{"formula": "CH3CHCHC(ads) → CH2CHCHC(ads) + H(ads) on the Pt(111) surface", "xc": "harmonic transition-state theory on rev-vdW-DF2", "remark": "this method missed its lab check on barriers; the barrier may be too low, as DFT didn't follow the whole path", "log10 of the forward rate constant in s⁻¹ (200 °C)": 6.4, "log10 of the forward rate constant in s⁻¹ (300 °C)": 7.7, "log10 of the forward rate constant in s⁻¹ (400 °C)": 8.5, "log10 of the backward rate constant in s⁻¹ (300 °C, per site at unit coverages)": 6.4}
{"formula": "bare bixbyite Y2O3(111)", "case": "F atom (in C5HF6O2; bonded to C, and to Y of the surface) of reacted hexafluoroacetylacetone (enol) (split into C5HF6O2 (on Y) and H (on O)), coverage 0.52 per nm²", "xc": "HSE06 ΔSCF on r²SCAN+rVV10 geometries", "remark": "its lab check passed, but had no case like this; other products may be lower", "core-level F 1s binding energy (from the vacuum level of the adsorbate-free surface, calibrated to one measured line) [eV]": 693.84}
{"formula": "amorphous In-Ga-Zn oxide (In:Ga:Zn = 1:3:2)", "case": "Ga atom (bonded to 5 O; 3.85 Å from the defect) at interstitial H (charge -1; as H on metal; nearest metals Zn at 1.8 Å, In at 2.0 Å, Zn at 2.6 Å, Ga at 2.8 Å and Ga at 2.9 Å)", "xc": "r²SCAN", "remark": "not checked against measurements; a learned potential made the glass; usually not the lowest form at this charge; without the cell's charged background, about 0.2 eV higher per unit of positive charge; with the core hole its sign may differ", "initial-state Ga 1s binding-energy shift (relative to its element's mean in the defect-free film) [eV]": -0.04, "initial-state Ga 1s binding-energy shift (relative to the same atom without the defect) [eV]": -0.08}
{"formula": "single Mn adatom on 1.5%-biaxially-tensile-strained monolayer WS2", "xc": "transition-state theory on rev-vdW-DF2 with r²SCAN+rVV10's prefactor", "remark": "the same calculation in r2SCAN+rVV10 missed its lab check on barriers; a closer site of lower spin may have been missed; functionals disagree on its spin", "rate per path of hopping in the easiest direction (25 °C) [s⁻¹]": 2.1e+09, "rate per path of hopping in the easiest direction (100 °C) [s⁻¹]": 9.9e+09, "rate per path of hopping in the easiest direction (250 °C) [s⁻¹]": 5.9e+10, "rate per path of hopping in the easiest direction (400 °C) [s⁻¹]": 1.6e+11}
{"formula": "Zn2SnO4 (P4122) with F on 3.12% of the O sites (1.5×10²¹ cm⁻³)", "case": "periodic array of neutral dopants, site beside 3 Zn and 1 Sn, at the undoped r2SCAN lattice, site symmetry 1", "xc": "r²SCAN", "remark": "not checked against measurements; another form is close in energy, and other methods may prefer it", "lattice strain along c if the cell were freed [%]": 0.490, "lattice strain perpendicular to c if the cell were freed [%]": 0.328, "linear lattice strain per dopant density [Å³]": 2.48, "theoretical change in the band gap from the dopants' lattice strain alone [eV]": -0.051}
{"formula": "GaN(10-10), with one F on each top Ga and one H on each top N", "case": "Cl atom (bonded to Ga of the surface; accepting an H bond from N) of reacted SiMe3Cl (split into C3H9FSi (with F from the slab, with no bond to the surface) and Cl (on Ga)), coverage 1.01 per nm²", "xc": "r²SCAN ΔSCF on r²SCAN+rVV10 geometries", "remark": "not checked against measurements; other products may be lower", "core-level Cl 2p3/2 binding-energy shift (relative to Cl bonded to Si in gaseous SiMe3Cl) [eV]": -0.30, "initial-state part of the Cl 2p3/2 shift (relative to Cl bonded to Si in gaseous SiMe3Cl) [eV]": 1.30, "final-state (screening) part of the Cl 2p3/2 shift (relative to Cl bonded to Si in gaseous SiMe3Cl) [eV]": -1.60}
{"formula": "HfZrO4", "sg": "No. 7", "case": "C–Ti complex (CO–TiHf), polar orthorhombic phase, Hf and Zr in alternate (001) planes, charge +1, spin 1/2, on the O site with 2 Hf and 1 Zr at a mean 2.11 Å, about C1 symmetry, nucleus: O with 2 Hf at 2.12 to 2.24 Å and 2 Zr at 2.15 to 2.24 Å, 4.75 Å from the atom with the most spin", "xc": "PBEsol on HSE06 geometries", "remark": "this charge is never the stable one", "isotropic ¹⁷O hyperfine coupling a [MHz]": -8.48, "axial ¹⁷O hyperfine coupling b (A∥ = a + 2b) [MHz]": -1.50, "quadrupole coupling eQVzz/h of ¹⁷O [MHz]": -1.41, "net spin on the atom (in its Voronoi cell) [electrons]": 0.011}
{"formula": "monoclinic Ga2O3", "case": "Pb dopant on a Ga site (PbGa), on the Ga site with 6 O neighbours at a mean 2.00 Å, net spin 0 μB at charge +1 and 1 μB at charge 0", "xc": "HSE", "remark": "one charge is never the lowest (negative U)", "transition level above valence band (+1/0) [eV]": 3.43, "transition level below conduction band (+1/0) [eV]": 0.78}
{"formula": "protonolysis reaction Nb(OH)F4(g) + H2O(g) → Nb(OH)2F3(g) + HF(g)", "xc": "PW6B95-D3(BJ)//ωB97X-D3(BJ)", "remark": "the same calculation in ωB97M-V missed its lab check on activation energies; the saddle lies below the separated products", "activation enthalpy at 298 K (from separated reactants, singlet path) [kJ/mol]": 6.5}
{"formula": "2H-MoTe2 (P63/mmc) with As on 1.56% of the Te sites (4.1×10²⁰ cm⁻³)", "case": "bulk layered crystal, periodic array of neutral dopants, at the undoped r2SCAN+rVV10 lattice, no spin-orbit coupling", "xc": "LAK on r²SCAN+rVV10 geometries", "remark": "not checked against measurements", "number of free holes per dopant": 1}
{"formula": "GaP", "sg": "F-43m", "case": "In on Ga's site at the P core of the perfect 60° dislocation, Burgers vector 1/2⟨110⟩, line along ⟨110⟩, glide plane (111), core structure: glide set, with a 5/7 ring and a single period, one defect per 15.4 Å of line", "xc": "r²SCAN", "distance from In to its nearest atom (in the bulk, charge 0) [Å]": 2.50, "Löwdin charge of In (in the bulk, charge 0) [e]": 0.32, "relaxation volume (in the bulk, charge 0) [Å³]": 10.0}
{"formula": "Si3N4(0001) (β phase, clean surface)", "case": "band of the rock of CH3 bonded to N (mixed with the antisymmetric deformation of CH3 bonded to N; the highest in wavenumber of 3 such; one mode per cell) at the reacting site after the step SiMe3(NMe2) → SiMe3* + NMe2*, 1.5 nm² cell", "xc": "GGA-PBEsol", "remark": "such values missed their lab check in r2SCAN+rVV10; the product may have lower forms", "harmonic wavenumber [cm-1]": 1271}
{"formula": "HfF4 (100)", "case": "ligand transfer F* + TiCl4 → Cl* + TiFCl3, which hands Cl to a top Hf atom (originally bonded to 6 F; already with 1 Cl in place of as many F), 1.52 nm² cell", "xc": "transition-state theory on RPBE//r²SCAN+rVV10", "remark": "r2SCAN+rVV10 missed its lab check on barriers; a lower path may exist; the barrier may be largely the molecule's release from another site", "log10 of the rate of crossing the barrier in s⁻¹ (from the gas at 1 Torr, per free site, 150 °C)": -23.6, "log10 of the rate of crossing the barrier in s⁻¹ (from the gas at 1 Torr, per free site, 250 °C)": -19.0, "log10 of the rate of crossing the barrier in s⁻¹ (from the gas at 1 Torr, per free site, 350 °C)": -15.8}
{"formula": "decomposition of Al(C2H5)3* to Al(C2H5)2* + C2H5* on CH2CHCH2-covered Al/Rh-terminated RhAl(110) at 3.0 CH2CHCH2/nm²", "case": "1.01 nm² cell", "xc": "r²SCAN+rVV10//rev-vdW-DF2", "remark": "the same calculation in rev-vdW-DF2 missed its lab check on clean surfaces' barriers; it may split as it lands; the barrier may be too high, as the path starts above the reactants' lowest state; no saddle was found on the path", "energy of the proposed path's top above the adsorbed reactant [eV]": 0.26}
{"formula": "gaseous PtCl4", "case": "name: platinum tetrachloride", "xc": "binary-encounter-Bethe (BEB) theory on Hartree-Fock orbitals with an ωB97M-V threshold", "remark": "not checked against measurements", "electron-impact ionization rate coefficient (Maxwellian electrons, kT = 2 eV) [m³/s]": 1.8e-16, "electron-impact ionization rate coefficient (Maxwellian electrons, kT = 3 eV) [m³/s]": 2.1e-15}
{"formula": "amorphous InGaZnO4 with 6.9 OH per nm²", "case": "band of the O-H stretch of OH bonded to Ga (one mode per cell) at the reacting site before the step O-HfCl3* + H2O → O-HfCl2(OH)* + HCl (earlier: HfCl4 binds at O-H and loses Cl as HCl), 1.2 nm² cell", "xc": "GGA-PBEsol", "remark": "one small patch, and a learned potential made the glass; other bonds also changed, which the equation doesn't show", "mean length of the stretching bonds [Å]": 0.973}